DFT results

Q: What does MACE-MPA-0 (machine-learned potential) give for Gd2NiZn3 [Pmm2, No. 25]?
A: The min. optical phonon freq. at Γ (imag. as negative) is 47.86 cm-1.

Task: estimate the DFT-PBEsol result for BaTaCoO6 [P312, No. 149].
Answer: min. optical phonon freq. at Γ (imag. as negative) 58.03 cm-1